First-principles data

Within PBE0-D3(BJ)//ωB97X-D3(BJ), the gas-phase dissociative electron attachment e⁻ + InCl2(OtBu) → InCl(OtBu) + Cl⁻ (remark: not checked against measurements) is found to have a thermochemical threshold at 0 K of 0.13 eV. Within r2SCAN+rVV10, a freestanding ZrO₂ membrane with (110) faces and 8 cation layers, derived from the polar oIII polymorph (Pca2_1) (polar axis c, with 1 × (O replaced by NH) on each face per 37 Å² cell) (remark: not checked against measurements; sensitive to the arrangement of H) is found to have an abs(E_vac(top face) − E_vac(bottom face)) of 0.01 eV and an ionization potential change ΔI compared with the bare slab (bulk valence band top to vacuum level, both faces averaged) of -0.09 eV. Substitutional Y in Si (net spin 0 μB at charge +1 and 1 μB at charge 0) was studied in r2SCAN + one-dimensional multiphonon theory with HSE06 coupling (remark: such values missed their lab check badly, and real capture can be far faster), where its direct non-radiative multiphonon capture cross-section for holes at 300 K, defect initially in charge state 0 equals 1.8e-15 cm². Within PBE0-D3(BJ)//ωB97X-D3(BJ), the gas-phase electron-impact dissociative ionization IrCl(OH) + e⁻ → Cl⁺ + Ir(OH) + 2e⁻ (remark: not checked against measurements) is found to have a thermochemical threshold at 0 K of 17.05 eV. Substitutional Ta in Ge was studied in DFT-r2SCAN, where its nearest-neighbour distance dNN of Ta (neighbour: Ge), charge -1 equals 2.50 Å and its tantalum displacement from the lattice site in the -1 charge state equals 0.06 Å. the gas-phase dissociative ionization e⁻ + IrF2(NH2) → IrF(NH2) + F⁺ + 2 e⁻ was studied in PBE0-D3(BJ)//ωB97X-D3(BJ) (remark: not checked against measurements; a ground state's spin is unsure), where its thermochemical threshold at 0 K equals 21.20 eV. C15 TiCr₂ was studied in RPBE (remark: not checked against measurements), where its specific Sharvin conductance, (001) plane equals 0.554 ×10¹⁵ S/m², its specific Sharvin conductance, (110) plane equals 0.564 ×10¹⁵ S/m², its specific Sharvin conductance, (111) plane equals 0.561 ×10¹⁵ S/m² and its direction-averaged specific Sharvin conductance equals 0.564 ×10¹⁵ S/m². Within a collision-limit estimate on r2SCAN-D4//PBE0-D3(BJ), the gas-phase reaction ScCp2(SiH3) → ScCp2 + SiH3 (remark: not checked against measurements) is found to have an upper limit of log10 k∞ (k∞ in s⁻¹) at 200 °C of -7.4, an upper limit of log10 k∞ (k∞ in s⁻¹) at 300 °C of -3.0 and an upper limit of log10 k∞ (k∞ in s⁻¹) at 400 °C of 0.0. Within CCSD(T)//ωB97X-D3(BJ), the EI fragmentation CoCl(OH) + e⁻ → [OH]⁺ + CoCl + 2e⁻ (gas phase) (remark: not checked against measurements; spin-contaminated) is found to have a thermochemical threshold at 0 K of 17.33 eV. an MFM capacitor at V = 0 (film: Pca21 Hf₀.₅Zr₀.₅O₂ (001), both electrodes: W (110)) (8 cation planes thick, ordered alloy, bcc W strained to fit the film, abrupt single-domain model, polarization counted from cubic fluorite, with 1/2 O removed and 1/2 N added for each outermost cation at its top interface, at the bottom electrode) was studied in LDA on r2SCAN+rVV10 geometries (remark: the same calculation in r2SCAN+rVV10 missed its lab check; includes any change in the interface's bonding), where its change in electron Schottky barrier height on polarization reversal (P away from minus toward the electrode) equals -0.32 eV. the aqueous cleavage of the Al-O bond of Al(OH)2(H2O)-OSi(OH)3 (a cluster model of a silicate of Al) by Cl⁻ (3 further explicit waters, etchant at 1 mol/L, a path on which the metal first binds the new group) was studied in r2SCAN-D4/SMD//B3LYP-D4 (remark: this method missed its lab check; the change with temperature is unreliable; the metal has fewer neighbors than in many solids, so may react far more easily than its film; the metal may hold too few waters; ωB97M-V's barriers on metals are below measured ones; forms with a further bridge, which can be much lower, were left out), where its log10 of the Eyring rate constant per bond (s⁻¹) at 80 °C and 1 M etchant equals 4.0. An In atom (bonded to 5 O; 2.45 Å from the defect) at interstitial H (charge -1; as a hydroxyl; nearest metals In at 2.4 Å, In at 2.5 Å, In at 2.6 Å, Ga at 2.9 Å and In at 2.9 Å) in amorphous In-Ga oxide (In:Ga = 3:1) was studied in DFT-r2SCAN (remark: not checked against measurements; a learned potential made the glass; it may ionize in a larger cell; metals trap two of the electrons, and in HSE06 such forms are almost never as stable as charge +1; without the cell's charged background, about 0.2 eV higher per unit of positive charge; with the core hole its sign may differ), where its In 1s XPS binding energy shift (initial-state approximation) referenced to the mean of all In sites in the defect-free film equals 0.07 eV and its initial-state In 1s core-level shift (CLS) from the same atom's binding energy in the pristine structure equals 0.13 eV. Within transition-state theory on RPBE, a single Co adatom on Co(0001) with Zr in a quarter of its top layer (remark: not checked against measurements; the added element's arrangement is assumed) is found to have a hopping rate per path in the easiest direction at 25 °C of 0.00027 s⁻¹, a hopping rate per path in the easiest direction at 100 °C of 0.56 s⁻¹, a hopping rate per path in the easiest direction at 250 °C of 3300 s⁻¹ and a hopping rate per path in the easiest direction at 400 °C of 410000 s⁻¹. An H atom (of a hydroxyl; nearest O at 0.972 and 2.28 Å; its O has Zn at 2.06 Å (which has 4 O), In at 2.28 Å (6 O), In at 2.29 Å (6 O)) at interstitial H (charge +1; as a hydroxyl; nearest metals Zn at 2.5 Å, In at 2.6 Å, In at 2.6 Å, Zn at 2.6 Å and Zn at 2.9 Å) in amorphous In-Zn-O with In:Zn = 1:1 was studied in DFT-r2SCAN (remark: such values missed their lab check, which had only other elements; a learned potential made the glass; includes a lasting rearrangement of the glass), where its ²H quadrupole coupling constant C_Q equals 0.278 MHz and its ηQ equals 0.03. Within optB88-vdW//rev-vdW-DF2, the reaction CCHCHCHCC* → CHCHCHC* + C2* on Si-terminated tetragonal WSi2(112) (remark: not checked against measurements) is found to have a reaction energy at infinite separation of the adsorbed species of 0.80 eV. An O atom (bonded to 2 Ga and 2 Zn; 3.50 Å from the defect) at interstitial H (charge -1; as a hydroxyl; nearest metals Zn at 2.5 Å, Zn at 2.6 Å, Ga at 2.9 Å, In at 3.4 Å and Ga at 3.5 Å) in amorphous mixed oxide of indium, gallium and zinc in the atomic proportions 1:1:2 was studied in LAK on r2SCAN geometries (remark: such values missed their lab check; a learned potential made the glass; metals trap two of the electrons, and in HSE06 such forms are almost never as stable as charge +1), where its ¹⁷O quadrupole coupling C_Q (eQV_zz/h) equals 2.67 MHz.